Calculated properties

cubic Zr<sub>3</sub>GeO<sub>8</sub> (space group P-43m); PET-OMat-S+D3(BJ) (machine-learned potential); lowest optical phonon at the zone centre (negative if imaginary) 146.5 cm⁻¹; mean lattice thermal conductivity at 300 K 6.753 W/(m K); mean lattice thermal conductivity at 300 K with a single isotope of each element 6.842 W/(m K)